Within MACE-MPA-0+D3(BJ) (machine-learned potential), AlGaO3 in No. 155 (R32-type order, 29% pairs of dissimilar atoms) is found to have a formation energy of -2.7 eV/atom.
BiGaPbTe4 in No. 119 was studied in AM05 (remark: doubtful: it includes the strain energy of another functional's geometry), where its formation energy equals -0.1 eV/atom.